## α-cristobalite SiO2(101) surface with 4.9 single silanol groups per nm², band of the bend of CH bonded to two C and Ir (the 4th highest in wavenumber of 5 such; 2 modes per cell) at the reacting site after the step O-H* + Ir(MeCp)(chd) → O-Ir(chd)* + MeCpH (chd = 1,3-cyclohexadiene), cell area 1.6 nm²
DFT-PBEsol results
remark: not checked against measurements; the product may have lower forms; rough, from few k-points
integrated IR absorption intensity per cell, summed over both in-plane polarisations: 2.6 km/mol

## otherwise hydrogen-covered silicon (110) face, band of the bend of SiH bonded to three Si (2 modes per cell) beside the reacting site before the step SbH3(g) → SbH2* + H* (at two bonded surface atoms (bare Si and bare Si)), cell area 1.3 nm²
rev-vdW-DF2 results
remark: not checked against measurements
per-cell infrared absorption intensity for light polarized normal to the surface: 1.1 km/mol